First-principles data

## Ir(111)-(2×2)-O (θ = 1/4, fcc sites), Ir atom (bonded to 9 C) of intact adsorbed (1,5-cyclooctadiene)(ethylcyclopentadienyl)iridium, adsorbed at an areal density of 0.98/nm²
PBEsol ΔSCF on r2SCAN+rVV10 geometries results
remark: not checked against measurements; less sure for a transition metal in a compound
core-level Ir 4f7/2 binding-energy shift (relative to Ir bonded to 9 C in gaseous Ir(EtCp)(cod), after adding the adsorbate-free surface's work function): 0.75 eV